Computed values

Crystal & Symmetry & System & Functional & Remark & Result & experimental value \\
\hline
Rb$_{2}$HgO$_{2}$ (rubidium mercury oxide) & I4/mmm, tetragonal & nitrogen incorporated on the oxygen sublattice, site fraction 1/18 & r2SCAN & - & a-axis length 4.142 Å; length of lattice vector c 14.28 Å; ⟨d$_{NN}$⟩ at the dopant site 1.967 Å; change in average atomic volume 0.551 % & - \\
Zr$_{3}$Ir$_{2}$Cu intermetallic & Cmmm, orthorhombic & - & PBEsol & doubtful: it relaxed to a cell whose proportions differ from the given one's by over 8% & density of states within about 0.4 eV of the Fermi energy 0.697 states/eV per atom & - \\
ZrFeRhGa intermetallic & F-43m, cubic & - & PBEsol & without LO-TO splitting & maximum zone-center phonon frequency (no LO-TO splitting) 229 1/cm & - \\
RbLi2BiCl6 & R-3 & (11-20) slab, 13.1 Å film & PBEsol & doubtful: the cells may differ in a second way, such as a distortion that only some of them made, so their differences needn't come from the stated change & CBM depth below vacuum 3.61 eV & - \\
La$_{4}$AsTe$_{3}$ & R-3m, rhombohedral & (10-10) slab, 6.4 Å slab & PBEsol & - & γ$_{surf}$ 1.03 J/m2 & - \\
Al$_{2}$Te$_{3}$ (aluminum telluride) & I4$_{1}$md, tetragonal & - & PBEsol & - & calculated band gap 1.56 eV & Al2Te3 (phase not stated): band gap = 2.4 eV \\
TaWS$_{4}$ (tantalum tungsten sulfide) & Pmmn, orthorhombic & vanadium incorporated on the tantalum sublattice, site fraction 1/4 & vdW-DF-C09 & - & density of states within about 0.4 eV of the Fermi energy 0.485 states/eV per atom & - \\
HfCuGe$_{2}$ (hafnium copper germanide) & P4/nmm, tetragonal & titanium incorporated on the hafnium sublattice, site fraction 1/8 & HISS & - & density of states within about 0.4 eV of the Fermi energy 0.295 states/eV per atom & - \\
Pd$_{4}$As (palladium arsenide) & P-42$_{1}$c, tetragonal & - & PBEsol & without LO-TO splitting & maximum zone-center phonon frequency (no LO-TO splitting) 248 1/cm & - \\
Sr$_{4}$In$_{2}$Ga intermetallic & R-3m, rhombohedral & (10-11) slab, 9.5 Å slab & PET-MAD-S 1.6 (machine-learned potential) & - & γ$_{surf}$ 0.69 J/m2 & - \\
NbMo$_{2}$Se$_{4}$Te$_{2}$ & - & tungsten incorporated on the molybdenum sublattice (next to 6 Se) in a sheet, site fraction 1/6 & N12 & doubtful: the cells may differ in a second way, such as a distortion that only some of them made, so their differences needn't come from the stated change & density of states within about 0.4 eV of the Fermi energy 0.560 states/eV per atom & - \\
zinc-blende CdTe & F-43m & Ge substituting for Cd, 1 in 16 & HSE06 & - & calculated widest band gap in the vicinity of the Fermi level 1.299 eV; calculated HOMO-LUMO gap 1.299 eV & undoped CdTe (F-43m): band gap = 1.45 eV (298 K) \\
NbSn2Se3S3 & Cm & - & rVV10 & - & ΔH$_{f}$ -0.56 eV/atom & - \\
Ba$_{4}$PdAu intermetallic & C2/c, monoclinic & - & optB88-vdW & doubtful: it includes the strain energy of another functional's geometry & ΔH$_{f}$ -0.44 eV/atom & - \\
USb$_{2}$O$_{6}$ & C2/m, monoclinic & freestanding sheet, 2-layer & LDA & - & ionization potential 6.22 eV & - \\
In$_{2}$Si$_{2}$TeS$_{5}$ & - & freestanding sheet & PBEsol+D3(BJ) & doubtful: it includes the strain energy of another functional's geometry & E$_{mix}$ (reference: InSiTe$_{3}$ and InSiS$_{3}$ sheets of the same type) 11.13 meV atom⁻¹ & - \\